An O atom (bonded to 3 In and 1 Ga; 2.92 Å from the defect) at an O vacancy (charge 0; the missing O was bonded to 1 In and 2 Ga; nearest metals Ga at 1.7 Å, Ga at 2.0 Å, In at 2.4 Å, In at 2.9 Å and Ga at 3.7 Å) in amorphous InGaO_x (In/Ga = 2/1) was studied in DFT (r2SCAN) (remark: such values missed their lab check; a learned potential made the glass; it may ionize in a larger cell), where its ¹⁷O C_Q equals 3.27 MHz and its quadrupolar asymmetry equals 0.86. Within r2SCAN+rVV10//rev-vdW-DF2, the reaction 2 Cu(P(CH3)3)(acac)(g) → Cu(s) + Cu(acac)2(g) + 2 P(CH3)3(g) (acac: acetylacetonate) (remark: this method missed its lab check, putting depositions too far uphill) is found to have a reaction energy (electronic) of 0.28 eV, a Δ_rG at 200 °C, p_i = 1 bar for every gas of -0.33 eV, a Δ_rG at 300 °C, p_i = 1 bar for every gas of -0.44 eV and a Δ_rG at 400 °C, p_i = 1 bar for every gas of -0.55 eV.